Computed values

At the r²SCAN level, the (213) surface of Be2SnGeP4 in I-4 (remark: may be polar) shows a surface energy of 1.21 J/m².
According to r²SCAN, a monoclinic Pd₇Te₃(112̄) slab in C2/m, #12 has a surface energy of 0.35 J/m².
At the r²SCAN level, an orthorhombic AlFeZr(100) slab in Amm2, #38 shows a surface energy of 1.84 J/m².
According to r²SCAN+U+rVV10, an orthorhombic GdO₄V₂(201̄) slab in Fddd, #70 (remark: may be polar) has a surface energy of 1.78 J/m².
At the r²SCAN level, an orthorhombic As₃GaGeZn(100) slab in P222₁, #17 shows a surface energy of 0.86 J/m².
At the GGA-PBEsol level, a hexagonal GaN₃Ti₄(101̄2) slab in P6₃/mmc, #194 shows a surface energy of 2.17 J/m².
At the r²SCAN+rVV10 level, a rhombohedral Ag₃BiSe₃(022̄1) slab in R3c, #161 (remark: perhaps lowered by a distortion) shows a surface energy of 0.48 J/m².
According to r²SCAN+rVV10, a monoclinic S₂Sb₃Te₂(201̄) slab in C2/m, #12 (remark: perhaps lowered by a distortion) has a surface energy of 0.20 J/m².
At the RPBE level, a hexagonal Ge₂HoMn₆Sn₄(101̄0) slab in P6/mmm, #191 shows a surface energy of 1.00 J/m².
According to r²SCAN, a CsCl-type CsF(211) slab in Pm3̄m, #221 has a surface energy of 0.21 J/m².
According to r²SCAN, a tetragonal CN₂Zn(110) slab in I4̄2d, #122 has a surface energy of 0.41 J/m².
According to r²SCAN+rVV10, an orthorhombic Cu₂MgSr₂(013) slab in Immm, #71 has a surface energy of 0.72 J/m².
According to r²SCAN, the (013) surface of HfCoAs in Pnma (no spin) has a surface energy of 1.83 J/m².
At the r²SCAN+rVV10 level, an orthorhombic Se₄Sn₂Zr(010) slab in Pbam, #55 shows a surface energy of 0.20 J/m².
According to r²SCAN, a tetragonal Ag₂PtY₃(213) slab in P4/mmm, #123 has a surface energy of 1.13 J/m².
According to r²SCAN, the (001) surface of Li2CaSiO4 in I-42m (remark: may be polar) has a surface energy of 2.23 J/m².
At the GGA-PBEsol level, an orthorhombic CTaV₃(203) slab in Pnma, #62 shows a surface energy of 3.06 J/m².
At the r²SCAN level, the (100) surface of Ti3GaN in Pm-3m shows a surface energy of 1.66 J/m².
According to r²SCAN, an orthorhombic IrOTi₃(110) slab in Cmcm, #63 has a surface energy of 2.22 J/m².
According to r²SCAN+rVV10, the (10-11) surface of SnIr2O6 in P-31m has a surface energy of 1.64 J/m².
According to r²SCAN, the (201) surface of Ti3P-type La3Ge in P42/n has a surface energy of 0.87 J/m².
According to r²SCAN, a rhombohedral Nb₆O₂₁Sr₇(0001) slab in R3̄, #148 has a surface energy of 0.78 J/m².
According to r²SCAN+D4, a rhombohedral Bi₃Sb(112̄0) slab in R3m, #160 (remark: perhaps lowered by a distortion) has a surface energy of 0.53 J/m².
According to r²SCAN, a hexagonal MnNi₃Sc₂(112̄2) slab in P6₃/mmc, #194 has a surface energy of 1.88 J/m².